At the LAK ΔSCF on r2SCAN geometries level, an O atom (of a hydroxyl; neighbours Ga at 1.85 Å (which has 4 O), In at 2.40 Å (5 O), In at 2.46 Å (5 O); H at 1.009 Å; 1.01 Å from the defect) at interstitial H (charge -1; as a hydroxyl; nearest metals Ga at 2.4 Å, Zn at 2.5 Å, In at 2.5 Å, Zn at 3.0 Å and In at 3.0 Å) in amorphous InGaZnO4 of low density (4.75 g/cm³) (remark: a learned potential made the glass; it may ionize in a larger cell; metals trap two of the electrons, and in HSE06 such forms are almost never as stable as charge +1; without the cell's charged background, about 0.2 eV higher per unit of positive charge) shows an O 1s core-level binding energy shift relative to the O average in the defect-free film of 1.28 eV. At the r2SCAN ΔSCF level, substitutional Hf on the Si site adjacent to interstitial F in alpha-quartz silicon(IV) oxide in No. 154 (charge -1, atom: O with 1 Si at 1.58 Å and 1 Hf at 1.97 Å, 2.0 Å from the defect) (remark: such values missed their lab check) shows an O 1s XPS chemical shift relative to the defect-free host of -2.54 eV, an O 1s BE shift due to initial-state effects, relative to the perfect lattice of -2.04 eV and a final-state contribution to the O 1s core-level shift relative to the perfect crystal of -0.50 eV.